DFT results

bare monoclinic-phase ZrO2 (-111) substrate, surface Zr atom (bonded to 6 O, and to F of the adsorbate; 1.6 Å below the adsorbate-free surface's top heavy atom; one of 3 alike) beside the adsorbed product of the step WF5* → WF4* + F* (earlier: WF6 dissociates at its bond to F), coverage 0.75 per nm²
functional: r2SCAN ΔSCF on r2SCAN+rVV10 geometries
remark: its lab check passed, but had no case like this; the product may have lower forms; less sure for a transition metal in a compound
E_B(Zr 3d5/2) − E_B(substrate Zr 3d5/2): 0.31 eV
initial-state term of ΔE_B(Zr 3d5/2) relative to the substrate line: 0.18 eV
Zr 3d5/2 core-level shift from the substrate line (final-state part only): 0.13 eV